DD-PBE0 on HSE06 geometries predicts that Mn on Ga's site next to a vacancy of Ga in wurtzite GaN (P63mc) (charge -2, spin 3/2, about Cs symmetry, nucleus: Ga with 4 N at 1.94 to 1.96 Å, 3.21 Å from the atom with the most spin, mean of 2 alike) (remark: may be spin-contaminated) has a nuclear quadrupole coupling constant (NQCC) of gallium-69 of 4.71 MHz and a spin-up minus spin-down electron count in the atom's Voronoi cell of 0.003 electrons.